{"formula": "dimerized Ge(100)-(2×1) with one terminal Ge-H bond per dimer atom", "case": "etch step (*Ge)2(*GeH)GeCl + HCl(g) → (*Ge)2GeCl2 + *GeH2 (HCl breaking the Ge-Ge dimer bond), in-plane cell area of 1.28 nm²", "xc": "r²SCAN+rVV10", "Ge-Cl distance at the transition state (a bond that the reaction forms) [Å]": 3.23, "Ge-H distance at the transition state (a bond that the reaction forms) [Å]": 1.79, "Cl-H distance at the transition state (a bond that the reaction breaks) [Å]": 1.92, "Ge-Ge distance at the transition state (a bond that the reaction breaks) [Å]": 3.12, "lower bound on the transition state's imaginary frequency [cm-1]": 686}